Ba₂Cu₂HfS₅ (space group No. 12), neutral V_{Cu}, 30-atom supercell, referenced to the pure elements | vdW-DF3-opt2 (remark: doubtful: it includes the strain energy of another functional's geometry) | defect formation energy: 0.85 eV
HfSn₂S₃Se₃, neutral Sn_{Se} (next to 2 Hf and 1 Sn) in a sheet, 27-atom supercell | DFT (r2SCAN) (remark: doubtful) | ionization potential (IP): 5.45 eV
TiW₂AgAl₅ (space group No. 42) | PBEsol+DMFT | maximum long-time d-shell magnetic moment in the paramagnetic phase: 0.234 Bohr magnetons | maximum equal-time d-shell moment: 1.646 Bohr magnetons | effective mass enhancement: 1.063
A-type Y2O3 (space group P-3m1), Na substituting for Y, 1 in 18 | DFT (LDA) (remark: doubtful: it includes the strain energy of another functional's geometry) | energy of substitution: 9.01 eV